DFT results

Within r2SCAN+U, triclinic GaNbO<sub>6</sub>Ru [P-1] is found to have a density of 6.14 g/cm³ and an energy above competing phases of 28 meV/atom.
Nb3Ir [Pm-3n] was studied in r²SCAN, where its magnetic moment equals 0.00 μB/atom.
GeTa2O7 [P42/mmc] was studied in r2SCAN+rVV10, where its formation energy equals -2.53 eV/atom.
Within DD-r2SCANH with spin-orbit coupling, triclinic As<sub>14</sub>CrCs<sub>10</sub>I<sub>2</sub>O<sub>4</sub> [P1] is found to have a calculated band gap of 2.02 eV.
monoclinic CuF<sub>8</sub>Mo<sub>2</sub> [P2/m] was studied in r2SCAN+U, where its volume equals 14.2 Å³/atom.
K3Nd2Sb3 [C2/m] was studied in r2SCAN+rVV10, where its formation energy equals -0.88 eV/atom.
Within HSE, monoclinic HfNa<sub>2</sub>S<sub>3</sub> [C2/c] is found to have a formation energy of -1.63 eV/atom.
Within r²SCAN, Sc2W [Fd-3m] (remark: the magnetic order is undecided) is found to have a magnetic moment of 0.00 μB/atom.
Within HSE06 fit to orders, rhombohedral MnS [R-3m] (transition: Néel) is found to have a Curie-Weiss temperature by the fit to orders in HSE06 of -1593 K. When MnS (fcc Mn sublattice, Fm-3m) is measured, the Curie-Weiss temperature is -528 K.
Ca3Cr2O7 [Cmc21] was studied in r2SCAN+U, where its shear modulus equals 82 GPa and its Young's modulus equals 211 GPa.
Within r²SCAN, cubic BiCoTi [F-43m] is found to have a volume of 17.9 Å³/atom.
Within r²SCAN, orthorhombic C<sub>3</sub>FNSi<sub>4</sub> [Pnma] is found to have a bulk modulus of 79 GPa.
Within r2SCAN+U, orthorhombic BrFeO [Pca2<sub>1</sub>] is found to have a magnetic moment of 0.00 μB/atom.
γ-GaSe was studied in G0W0@r2SCAN, where its calculated excess of the least direct gap over the band gap by G0W0, before the exciton equals 0.00 eV.
Within r²SCAN, BeB2O4 [I-42d] is found to have a shear modulus of 203 GPa and a Young's modulus of 494 GPa.
Within r2SCAN+rVV10, the (0001) surface plane of rhombohedral GeInTe [R-3m] is found to have a surface energy of 0.13 J/m2.
orthorhombic AuCa [Cmcm] was studied in r²SCAN, where its top edge of the filled d states equals -3.92 eV.
Within r2SCAN+rVV10, monoclinic Mn<sub>5</sub>S<sub>8</sub> [C2/m] is found to have a volume of 18.1 Å³/atom.
monoclinic InMoO<sub>3</sub> [P2<sub>1</sub>/c] was studied in r²SCAN, where its volume equals 14.1 Å³/atom.
Within r2SCAN+U, rhombohedral As<sub>2</sub>BaFe<sub>4</sub>O<sub>12</sub> [R3m] is found to have a bulk modulus of 126 GPa.
Within r²SCAN, the (20-1) surface plane of monoclinic CO<sub>3</sub>Sr [C2/c] (remark: perhaps lowered by a distortion) is found to have a surface energy of 0.18 J/m2.
Within HSE, LaCo2AlO5 [P21] is found to have a calculated least direct gap of 3.52 eV and a density of 5.00 g/cm³.
cubic Na<sub>3</sub>Sb<sub>2</sub>Tm [Ia-3] was studied in GGA-PBEsol, where its energy to lift an f electron into the empty bands, in the Hubbard-I limit equals 6.0 eV.
tetragonal Hf<sub>2</sub>InO<sub>8</sub>Ta [I-42m] was studied in r²SCAN, where its formation energy equals -3.13 eV/atom.